1. LiZnP in F-43m: GGA-PBEsol calculated minimum vertical band gap 1.656 eV